Computed values

Task: estimate the PBE result for the point defect Va_Al⁰ (site 1 of 3) in GaAl5N6 (R3) (cell size N_atoms = 48).
Answer: net spin moment of the cell 3 μB and largest spin moment on one atom 0.421 μB

Task: estimate the PBEsol result for the point defect Sb_Se in CdHgSeTe (R3m) (site fraction 1/7) (remark: doubtful).
Answer: net spin moment of the cell 0.199 μB and largest spin moment on one atom 0.026 μB